Calculated properties

Formula & Space group & Case & Method & Remark & Calculated electronic band gap [eV] \\
\hline
TiTaW2 & Imm2 & (010) surface, 9.0 Å film & r2SCAN+rVV10 & - & 0.00 \\
Hf3S4SeTe & Cm & sheet, layer count 1 & DFT (LDA) & doubtful: the gap is so narrow that the bands may be crossed or inverted & 0.13 \\